DFT results

When Cs2LiLaI6 [#164] is calculated with HSE06, the calculated smallest valence-to-conduction band separation at the same k-point is 3.92 eV, the calculated band gap with SOC is 3.75 eV and the calculated smallest same-k valence-to-conduction gap with SOC is 3.78 eV. When CsNa2LiH4 [Cmcm] is calculated with HSE06, the calculated smallest valence-to-conduction band separation at the same k-point is 4.20 eV and the calculated band gap with SOC is 4.17 eV. When TlGeVBr6 [#149] is calculated with HSE06, the calculated smallest valence-to-conduction band separation at the same k-point is 1.58 eV and the calculated band gap with SOC is 1.48 eV. We ran HSE06 on BaMnPoO6 [#149] and found that its calculated smallest valence-to-conduction band separation at the same k-point is 3.10 eV and its calculated band gap with SOC is 3.05 eV. When AsSeS [#12] is calculated with HSE06, the calculated smallest valence-to-conduction band separation at the same k-point is 1.04 eV and the calculated band gap with SOC is 0.71 eV. We ran HSE06 on Ba4Re2O9(BO3) [#8] and found that its calculated smallest valence-to-conduction band separation at the same k-point is 1.69 eV. When Fe2VS4 [#8] is calculated with HSE06, the calculated smallest valence-to-conduction band separation at the same k-point is 1.01 eV. When KBrF4 [#140] is calculated with r2SCAN, the calculated smallest valence-to-conduction band separation at the same k-point is 3.83 eV.